Computed values

oxygen vacancy in amorphous Ga2O3, model 4 (180 atoms/cell) by HSE06 (relaxed in HSE06) + transition-state theory with r2SCAN prefactors (remark: a learned potential made the glass; not checked against measurements; corrected for the glass's own relaxation; a lower path may be missing) -> log₁₀ D_eff (cm² s⁻¹) at 100 °C, accounting for trapping in charge state 0, with the Fermi level at the conduction-band minimum -30.6, log₁₀ D_eff (cm² s⁻¹) at 200 °C, accounting for trapping in charge state 0, with the Fermi level at the conduction-band minimum -24.2, log₁₀ D_eff (cm² s⁻¹) at 300 °C, accounting for trapping in charge state 0, with the Fermi level at the conduction-band minimum -20.1, log₁₀ D_eff (cm² s⁻¹) at 400 °C, accounting for trapping in charge state 0, with the Fermi level at the conduction-band minimum -17.1
bare W(110), reaction Cl* + SiMe3* → SiMe3Cl (ligand's removal by a reducing agent's fragment; following SiMe3Cl → SiMe3* + Cl*; the grafted Si is bonded to three W of the surface), 1.13 nm² cell by r2SCAN+rVV10 -> zero-point correction to the activation barrier 0.01 eV, change in the reaction energy on including ZPE, with the products fully separated 0.03 eV
parallel-stacked MoS2/WS2/MoS2 sandwich structure (AbA BcB AbA), stacking listed bottom to top, anions in uppercase, layers strained to a common in-plane lattice constant by r2SCAN+rVV10 (remark: not checked against measurements) -> a 3.172 Å, ε_biax(MoS2 layer) 0.02 %, ε_biax(WS2 layer) -0.04 %, Eb per interface 21.84 meV/Å², electrostatic potential of the top vacuum region relative to the bottom one 0.0 mV, vertical 2D polarization (up is positive) 0.000 pC/m
gas-phase ion-pair formation e⁻ + Ni(CO)3(py) → Ni(CO)3⁻ + pyridine⁺ + e⁻, py: pyridine by r2SCAN-D4//ωB97X-D3(BJ) (remark: not checked against measurements; the double hybrid and the other functionals disagree) -> thermochemical threshold at 0 K 8.30 eV